BaIr2Sn2 [I4/mmm] by DFT-r2SCAN -> DOS within ~0.2 eV of EF 0.287 states/eV per atom